Simulation summary

Ba3BPO3 (P63/mmc), +1% biaxial strain in the (0001) plane / r2SCAN / static relative permittivity: 15.4
YSc2InN4 (I4/mmm) / r2SCAN+D3(BJ) (remark: doubtful) / static relative permittivity: 87.3
MgZn3O4 (P3m1), -3% axial strain in the [0001] direction / PBEsol (remark: doubtful) / static relative permittivity: 8.8
cubic strontium stannate (Pm-3m), -2% axial strain in the [001] direction / PBE (remark: doubtful) / static relative permittivity: 90.8 [experimental value: unstrained SrSnO3 (perovskite, Pnma): static permittivity = 18 (ceramic, 293 K, at 1 MHz)]
MgZnO2 (R-3m) / r2SCAN / static relative permittivity: 15.8
ScInN2 (R-3m) / PBE / static relative permittivity: 48.7
In3GaP4 (P-43m) / PBEsol (remark: doubtful) / static relative permittivity: 14.6
Rb4HCl3 (P4/mmm), -1.5% (100) biaxial strain / PBEsol / static relative permittivity: 9.0
Al6P5N (P31m) / PBEsol / static relative permittivity: 11.4
K4ZnP2 (R-3m) / PBE (remark: doubtful) / static relative permittivity: 8.8
titanium orthosilicate (Cmmm) / LDA (remark: doubtful) / static relative permittivity: 72.8 [experimental value: Ti0.5Si0.5O2 (alloy): static permittivity = 23 (sol-gel film calcined at 600 C, 0.5 kHz to 13 MHz, approximate)]
indium fluoride (R-3c) / PBEsol / static relative permittivity: 6.3
Sr2PtSeO6 (C2/m) / PBEsol / static relative permittivity: 10.6
hexagonal InGaO3 (P63/mmc) / PBEsol / static relative permittivity: 12.6
tetragonal YOCl (P4/nmm), +3% biaxial strain in the (001) plane / PBEsol / static relative permittivity: 24.3
rutile (titanium dioxide) / PBEsol / static relative permittivity: 449.6 [experimental value: static permittivity = 100 (rutile, ceramic)]
rosiaite-type lead metaantimonate, under 1.5 GPa / PBE / static relative permittivity: 16.1
Li2ZrTeO6 (R3), -0.8% (0001) biaxial strain / PBE / static relative permittivity: 21.6
ScAlN2 (C2/m), +2% (001) biaxial strain / PBEsol / static relative permittivity: 53.5
trigonal Se (P3221), +1% biaxial strain in the (0001) plane / PBE+D3(BJ) (remark: doubtful) / static relative permittivity: 23.9 [experimental value: unstrained Se (hexagonal, P3121): static permittivity = 8.5 (300 K)]
Zn2HfSnO6 (R3), at 4 GPa / PBEsol / static relative permittivity: 20.4
Li2HOCl (Pnma) / PBEsol / static relative permittivity: 4.3
fluorite-type barium fluoride, (110) biaxial strain, ε∥ = -3%, ε⊥ = 0 / PBE / static relative permittivity: 7.2 [experimental value: unstrained BaF2 (fluorite, Fm-3m): static permittivity = 7.32 (298 K)]
LiBSiO4 (I-4) / PBEsol / static relative permittivity: 6.2